First-principles data

| Formula | Case | Theory | Remark | Distance of the departing nitrogen atom from the attacked aluminum atom [Å] | Separation between the Al under attack and the incoming molecule's attacking H [Å] | Distance between the molecule's attacking and transferred hydrogen atoms [Å] | N(leaving)–H(transferred) distance [Å] |
|---|---|---|---|---|---|---|---|
| AlN in the amorphous state | reaction Al-N + H2 → Al-H + H-N of one molecule with one Al-N bond, at one 1.9 Å bond picked as typical, with the attacked Al bonded to 4 N, and the leaving N to 4 Al at angles of 112°, 116° and 121° to the bond, with the molecule beside it, before it reacts | r2SCAN+rVV10 | a learned potential made the glass | 1.91 | 2.03 | 0.76 | 2.60 |